Task: estimate the DFT (r2SCAN) result for Ni-site Sn ($\mathrm{Sn_{Ni}}$) in NiSi$_{2}$ (Fm-3m, cubic).
Answer: Bader charge of Sn 0.28 e, magnetic moment of Sn 0 μB, relaxation volume 28.1 Å³ and shortest Sn-Si distance 2.61 Å

Q: What does r²SCAN on r²SCAN+rVV10 geometries give for a Sn atom (bonded to 3 Cl, and to 2 O of the surface) of intact adsorbed SnCl4 on clean α-Al$_{2}$O$_{3}$(0001) (coverage 0.73 × 10¹⁴ cm⁻²) (remark: partly dissociated, with a bond stretched by over 18%; at best metastable, as a reacted form is lower)?
A: The Bader charge of Sn (ground state) is 2.21 e.

Q: What does DFT (r2SCAN) give for the Sn-Se pair ($\mathrm{Sn_{Ga}}$–$\mathrm{Se_{As}}$) in GaAs (charge 0, atom: Sn with 3 As at 2.68 to 2.69 Å and 1 Se at 3.17 Å, part of the defect)?
A: The Bader charge of Sn (ground state) is 0.62 e.

Task: estimate the DFT (r2SCAN) result for Sn migration by the interstitial mechanism in W2C (P-31m).
Answer: Bader charge of Sn (in the lowest state) 0.37 e, magnetic moment of Sn (in the lowest state) 0 μB, relaxation volume (in the lowest state) 20.0 Å³, shortest Sn-C distance (in the lowest state) 2.36 Å and shortest Sn-W distance (in the lowest state) 2.57 Å

Q: What does DFT (r2SCAN) give for Zn-site Sn ($\mathrm{Sn_{Zn}}$) in sphalerite (ZnS) (charge +2, atom: Sn with 4 S at 2.42 Å, part of the defect)?
A: The Bader charge of Sn (ground state) is 1.55 e.

Task: estimate the DFT (r2SCAN) result for interstitial Sn in amorphous Ni$_{50}$Zr$_{50}$ (initial guess: largest voids, structure relaxed, mean across sites) (remark: a learned potential made the glass).
Answer: Bader charge of Sn (at the easiest hop's saddle) -0.78 e, Bader volume of Sn (at the easiest hop's saddle) 23.9 Å³, magnetic moment of Sn (at the easiest hop's saddle) 0 μB and distance from Sn to its nearest atom (at the easiest hop's saddle) 2.53 Å

Q: What does DFT (r2SCAN) give for the H-F pair ($\mathrm{H_{i}}$–$\mathrm{F_{O}}$) in α-SnO (in the q = 0 charge state)?
A: The Bader charge of Sn (mean over 2 atoms 4.3 Å from the defect's centre) is 1.33 e, the Bader charge of Sn (mean over 2 atoms 4.4 Å from the defect's centre) is 1.31 e and the Bader charge of O (one atom 4.9 Å from the defect's centre) is -1.32 e.

Task: estimate the r²SCAN on r²SCAN+rVV10 geometries result for a Sn atom (in C6H18N3Sn; bonded to 3 N) of the adsorbed product of the step Sn(NMe2)4 → Sn(NMe2)3* + NMe2* on clean TiN(100) slab (coverage 0.86 × 10¹⁴ cm⁻²) (remark: the product may have lower forms).
Answer: Bader charge of Sn (ground state) 1.13 e, Bader charge of Sn (with the core hole, counting its charge) 1.21 e and adsorbate's gain of Bader electrons with the core hole (which overstates the charge transfer) 0.74